DFT results

LiF(100), reaction Li(tfac)* → Li vacancy + Li(tfac)(g) (tfac = trifluoroacetylacetonate) at a top Li atom (originally bonded to 5 F), 1.18 nm² slab cell by RPBE//r2SCAN+rVV10 (remark: not checked against measurements) => desorption energy of the etch product 1.19 eV
HfF4(100) with a single extra HfF4 formula unit, reaction Hf(Me2amd)2* + 2 F* → HfF2(Me2amd)2(g) (Me2amd = N,N'-dimethylacetamidinate) at the added Hf atom (originally bonded to 6 F), 1.52 nm² slab cell by rev-vdW-DF2//r2SCAN+rVV10 (remark: not checked against measurements) => desorption energy of the etch product 2.58 eV
β-ZrF4(100) with one added ZrF4 unit, reaction Zr(OiPr)2* + 2 F* → ZrF2(OiPr)2(g) at the added Zr atom (originally bonded to 6 F), 1.54 nm² cell by RPBE//r2SCAN+rVV10 (remark: not checked against measurements; a state may be metastable) => desorption energy of the etch product -0.41 eV
α-AlF3(01-12) at its sixfold site, reaction AlH2* + F* → Al vacancy + AlH2F(g) at a top Al atom (originally bonded to 6 F), 1.92 nm² cell by RPBE//r2SCAN+rVV10 (remark: not checked against measurements) => desorption energy of the etch product 2.90 eV
ZnF2(110) with a single extra ZnF2 formula unit, reaction Zn(OCH3)2* → Zn(OCH3)2(g) at the added Zn atom (originally bonded to 5 F), 1.65 nm² slab cell by RPBE//r2SCAN+rVV10 (remark: not checked against measurements) => desorption energy of the etch product 0.76 eV
fivefold site on the (01-12) surface of GaF3, reaction GaH3* → Ga vacancy + GaH3(g) at a top Ga atom (originally bonded to 5 F), 2.01 nm² slab cell by r2SCAN+rVV10 (remark: not checked against measurements; a state may be metastable) => desorption energy of the etch product 2.53 eV
clean β-Ga2O3(010), reaction GaCl3(TMEDA)* + 3 H* (on O) → Ga vacancy holding 3 H + GaCl3(TMEDA)(g) (TMEDA = tetramethylethylenediamine) at a top Ga atom (originally bonded to 3 O), 1.37 nm² slab cell by RPBE//r2SCAN+rVV10 (remark: not checked against measurements; a state may be metastable; the surface is metastable, as it has a lower form) => desorption energy of the etch product 0.28 eV
ScF3(100) at its fivefold site, reaction Sc(CH3CN)2* + 3 F* → Sc vacancy + ScF3(CH3CN)2(g) at a top Sc atom (originally bonded to 5 F), 1.62 nm² cell by rev-vdW-DF2//r2SCAN+rVV10 (remark: not checked against measurements; a state may be metastable; includes a rearrangement of the surface; the vacancy's form may be peculiar to r2SCAN+rVV10) => desorption energy of the etch product 4.92 eV
pristine hexagonal La2O3(0001), reaction LaCl3(NH3)* + 3 H* (on O) → La vacancy holding 3 H + LaCl3(NH3)(g) at a top La atom (originally bonded to 6 O), 1.20 nm² slab cell by RPBE//r2SCAN+rVV10 (remark: not checked against measurements; a state may be metastable; the last uptake includes an O atom's return to its site) => desorption energy of the etch product 1.78 eV
α-PdCl2 (110), reaction Pd(NMe3)2* + 2 Cl* → Pd vacancy + PdCl2(NMe3)2(g) at a top Pd atom (originally bonded to 4 Cl), 1.55 nm² slab cell by rev-vdW-DF2//r2SCAN+rVV10 (remark: not checked against measurements; a state may be metastable) => desorption energy of the etch product 2.15 eV
MgF2(110), reaction Mg(CF3COO)2* → Mg vacancy + Mg(CF3COO)2(g) at a top Mg atom (originally bonded to 5 F), 1.58 nm² cell by r2SCAN+rVV10 (remark: not checked against measurements; a state may be metastable) => desorption energy of the etch product 5.51 eV
InF3(01-12), reaction In(dmae)3* → In vacancy + In(dmae)3(g) (dmae = 2-dimethylaminoethoxide) at a top In atom (originally bonded to 6 F), 1.17 nm² cell by rev-vdW-DF2//r2SCAN+rVV10 (remark: not checked against measurements; crowded by its periodic images) => desorption energy of the etch product 4.39 eV
SnF4(001), reaction Sn(SCH3)4* → Sn vacancy + Sn(SCH3)4(g) at a top Sn atom (originally bonded to 6 F), 1.65 nm² slab cell by HSE06-D3(BJ)//r2SCAN+rVV10 (remark: not checked against measurements; a state may be metastable) => desorption energy of the etch product 3.60 eV
MnCl2(10-14), reaction Mn(THF)2* + 2 Cl* → Mn vacancy + MnCl2(THF)2(g) at a top Mn atom (originally bonded to 5 Cl), 1.58 nm² cell by rev-vdW-DF2//r2SCAN+rVV10 (remark: not checked against measurements; a state may be metastable) => desorption energy of the etch product 1.98 eV
MgCl2(10-14), reaction Mg(PF3)* + 2 Cl* → Mg vacancy + MgCl2(PF3)(g) at a top Mg atom (originally bonded to 5 Cl), 1.56 nm² slab cell by ωB97M-V//r2SCAN+rVV10 (remark: not checked against measurements) => desorption energy of the etch product 3.52 eV
(101) facet of anatase TiO2, fluorinated with 10.3 F per nm², reaction Ti(Me2amd)2* + 2 F* → Ti vacancy + TiF2(Me2amd)2(g) (Me2amd = N,N'-dimethylacetamidinate) at a top Ti atom (originally bonded to 4 O and 2 F), 1.16 nm² slab cell by HSE06-D3(BJ)//r2SCAN+rVV10 (remark: not checked against measurements; a state may be metastable) => desorption energy of the etch product 3.77 eV
NiF2(110), reaction Ni(NH3)2* + 2 F* → Ni vacancy + NiF2(NH3)2(g) at a top Ni atom (originally bonded to 5 F), 1.20 nm² slab cell by HSE06-D3(BJ)//r2SCAN+rVV10 (remark: not checked against measurements; a structure isn't fully relaxed; another spin state is close in energy) => desorption energy of the etch product 4.72 eV
NiCl2(10-14), reaction Ni(CH3COO)2* → Ni vacancy + Ni(CH3COO)2(g) at a top Ni atom (originally bonded to 5 Cl), 1.44 nm² slab cell by HSE06-D3(BJ)//r2SCAN+rVV10 (remark: not checked against measurements; a structure isn't fully relaxed; another spin state is close in energy) => desorption energy of the etch product 2.95 eV
fluorinated m-HfO2(-111) with 18.3 F/nm², reaction Hf(NMe2)* + 3 F* → Hf vacancy + HfF3(NMe2)(g) at a top Hf atom (originally bonded to 6 F; already out on the surface, 6.3 Å from its lattice site), reconstructed surface, 1.31 nm² cell by HSE06-D3(BJ)//r2SCAN+rVV10 (remark: not checked against measurements; includes a rearrangement of the surface; the surface has many rebuilt forms, and lower ones may exist; the surface is metastable, as it has a lower form) => desorption energy of the etch product 2.70 eV
FeF3(01-12) at its fivefold site, reaction Fe* + 3 F* → Fe vacancy + FeF3(g) at a top Fe atom (originally bonded to 5 F), 1.33 nm² cell by ωB97M-V//r2SCAN+rVV10 (remark: not checked against measurements) => desorption energy of the etch product 4.93 eV
pristine NiO(100) surface, reaction NiCl2(TMEDA)* + 2 H* (on O) → Ni vacancy holding 2 H + NiCl2(TMEDA)(g) (TMEDA = tetramethylethylenediamine) at a top Ni atom (originally bonded to 5 O), 1.38 nm² slab cell by RPBE//r2SCAN+rVV10 (remark: not checked against measurements; its electronic state is in doubt) => desorption energy of the etch product -0.24 eV
amorphous HfF4, reaction Hf(NMe2)3* + F* → Hf vacancy + HfF(NMe2)3(g) at a top Hf atom (originally bonded to 6 F), 1.39 nm² slab cell by RPBE//r2SCAN+rVV10 (remark: not checked against measurements; a state may be metastable; one site of one small amorphous model) => desorption energy of the etch product -0.61 eV
fluorinated In2O3(111) surface of the bixbyite phase at a F coverage of 3.4 nm⁻², reaction In(tfac)* + 2 F* → In vacancy + InF2(tfac)(g) (tfac = trifluoroacetylacetonate) at a top In atom (originally bonded to 3 O and 3 F), 1.78 nm² slab cell by HSE06-D3(BJ)//r2SCAN+rVV10 (remark: not checked against measurements; a state may be metastable) => desorption energy of the etch product 5.66 eV
rutile SnO2(110) fluorinated to a coverage of 9.3 F atoms/nm², reaction Sn(N2H4)* + 4 F* → Sn vacancy + SnF4(N2H4)(g) at a top Sn atom (originally bonded to 5 O and 1 F), 1.29 nm² slab cell by rev-vdW-DF2//r2SCAN+rVV10 (remark: not checked against measurements; a state may be metastable; sensitive to the slab's thickness) => desorption energy of the etch product 4.52 eV